rev-vdW-DF2 run on the reaction Rh(acac)* + H* → Rh* + Hacac* on Rh(100), Hacac: acetylacetone (enol), acac: acetylacetonate finished: Rh–O distance in the transition state, breaking bond = 2.61 Å, forming O-H bond distance at the TS = 1.39 Å, magnitude of the TS imaginary frequency with the slab atoms held fixed = 997 1/cm, Q_ads^TS (Bader, net) = -0.45 e, ΔE_ZPE‡ for the forward reaction = -0.03 eV